Calculated properties

formula, space group, system, theory, result
intermetallic ZrNbRh6, P63/mmc, -, TM, N(E) within ~0.4 eV of EF 0.816 states/eV per atom
La2PtSi2 (lanthanum platinum silicide), C2/m, "neutral Si vacancy (9-fold site), supercell of 30 atoms", PBEsol, N(E) within ~0.4 eV of EF 0.712 states/eV per atom
Ti4CoAg, P4/mmm, "neutral Ti vacancy (13-fold site), 24-atom cell", r2SCAN, N(E) within ~0.4 eV of EF 0.722 states/eV per atom; spin polarisation of the electronic states near the Fermi level -0.02 %; total magnetization of the cell 5.493 μ_B; highest spin moment of any atom 1.182 μ_B
Mg7InSn2, I4/mmm, "neutral Sn vacancy, 30-atom cell", PBEsol, N(E) within ~0.4 eV of EF 0.344 states/eV per atom
intermetallic Au3CuIn, P21/c, -, r²SCAN+SOC, N(E) within ~0.4 eV of EF 0.271 states/eV per atom
HfZr2Ti5N8, R3m, "C substituting for N (site 3 of 8), 12.5% C", r2SCAN, N(E) within ~0.4 eV of EF 0.367 states/eV per atom
Ti3C2As, P63/mmc, -, v2-sregTM, N(E) within ~0.4 eV of EF 0.429 states/eV per atom
Mg3Y3Ir2Zn, P31m, "neutral Zn interstitial, 27-atom cell", r2SCAN, N(E) within ~0.4 eV of EF 0.593 states/eV per atom
CaYAuAg, F-43m, "neutral Ag-on-Au antisite, 32-atom cell", PBEsol, N(E) within ~0.4 eV of EF 0.656 states/eV per atom
ZrTi2VN4 (zirconium titanium vanadium nitride), F222, -, r²SCAN-L, N(E) within ~0.4 eV of EF 0.429 states/eV per atom; highest spin moment of any atom 1.673 μ_B
intermetallic Ni2AgSn4, R-3m, -, HSE06, N(E) within ~0.4 eV of EF 0.287 states/eV per atom
NaBa3Ta2O9 (sodium barium tantalum oxide), P-3m1, "S at the O position (next to 2 Ta), 1 out of 18", OFR2, N(E) within ~0.4 eV of EF 0.582 states/eV per atom
Ca2Pd6Si (calcium palladium silicide), R-3m, "Sn at the Si position, 1 out of 4", HSE06, N(E) within ~0.4 eV of EF 0.195 states/eV per atom
Sr3Rh2Zn, R-3c, "Ca substituting for Sr, 1 in 12", HSE06, N(E) within ~0.4 eV of EF 0.347 states/eV per atom
Ti4Hf3C3N4, I4mm, -, r²SCAN+SOC, N(E) within ~0.4 eV of EF 0.314 states/eV per atom
ScSeS, C2/m, "neutral antisite Sc on the Se sublattice, supercell of 36 atoms", PBEsol, N(E) within ~0.4 eV of EF 0.209 states/eV per atom